Simulation summary

LAK on r²SCAN geometries predicts that an O atom (neighbours Ga at 1.87 Å (which has 4 O), Zn at 1.90 Å (3 O), Zn at 1.99 Å (4 O), In at 2.36 Å (5 O); 2.94 Å from the defect) at an O vacancy (charge +2; the missing O was bonded to 1 Ga and 2 Zn; nearest metals Zn at 2.6 Å, Zn at 2.8 Å, Zn at 2.9 Å, Ga at 2.9 Å and Ga at 3.5 Å) in InGaZnO$_4$ (amorphous) (remark: such values missed their lab check; a learned potential made the glass) has a C_Q (e²qQ/h) of ¹⁷O of 2.20 MHz and an asymmetry parameter of the nuclear quadrupole interaction of 0.42.
r²SCAN with HSE06 band edges gives the Si$_\text{F}$ defect in rhombohedral YOF (R$\bar{3}$m, No. 166) (remark: an unsure finite-size correction; the host's gap may be too narrow) an ε(5+/3+) − E$_v$ of 3.30 eV and an E$_c$ − ε(5+/3+) of 3.34 eV.
ωB97M(2)//PBE0-D3(BJ) gives the gas-phase reaction BCl3 + H2O → BCl2(OH) + HCl (remark: not checked against measurements; the barrier from the reactants' complex may be much higher) an enthalpy of activation at 298 K (one step, relative to separated reactants) of 44.1 kJ/mol.
transition-state theory on rev-vdW-DF2//r²SCAN+rVV10 predicts that MoO2Cl2 adsorbed on a full inhibitor layer of acetic acid (bound by AcOH → C2H3O2* + ½ H2; 7.6 per nm²) on bare Ru(0001) (1.57 nm² cell) (remark: not checked against measurements; the adsorbed precursor is ionized, so this holds only at about one per cell; with estimated vibrations) has an Arrhenius activation energy of molecular desorption at 400 °C of 0.50 eV, a decadic logarithm of the molecular desorption rate constant in s⁻¹ at 250 °C of 11.6 and a decadic logarithm of the molecular desorption rate constant in s⁻¹ at 400 °C of 12.7.